Computed values

One Cl2 molecule in sp²-bonded amorphous phase of BN (at one cell's lowest site, centred 3.02 Å from the nearest atom of the undisturbed glass, closest contact Cl to N 2.34 Å) was studied in r²SCAN on r²SCAN+rVV10 geometries (remark: not checked against measurements; the glass is a bond-switching model; for the intact gas, which may also react with the glass), where its solution energy (from the free gas, negative if bound) equals -0.20 eV.
Within r²SCAN on r²SCAN+rVV10 geometries, one Ar atom in amorphous GeS2 (at one cell's lowest site, centred 3.77 Å from the nearest atom of the undisturbed glass, closest contact Ar to S 3.76 Å) (remark: not checked against measurements; a learned potential made the glass) is found to have a solution energy (from the free gas, negative if bound) of -0.08 eV.